Simulation summary

CF2O adsorbate on Ir(211) by optB88-vdW//rev-vdW-DF2 (remark: the same calculation in rev-vdW-DF2 missed its lab check on binding energies) -> ΔG_ads (harmonic approximation, 200 °C, 10 Pa) 0.14 eV, ΔG_ads (harmonic approximation, 300 °C, 10 Pa) 0.39 eV, ΔG_ads (harmonic approximation, 400 °C, 10 Pa) 0.64 eV